Simulation summary

Ba₂S₃SeTe₂ (Fmm2) | RPA@r2SCAN (remark: doubtful: the cell and its end members may not have kept one structure) | mixing enthalpy with respect to P4mm BaTeSe₂ and P4mm BaTeS₂: 8.048 meV/atom